Task: estimate the r2SCAN+rVV10 result for the (100) surface of CoRh2S4 [C2/m] (no spin).
Answer: surface energy per unit area 1.08 J/m²

Task: estimate the r2SCAN+rVV10 result for the (001) surface of Ba3SrC6 [Cm] (remark: may be polar).
Answer: surface energy per unit area 0.65 J/m²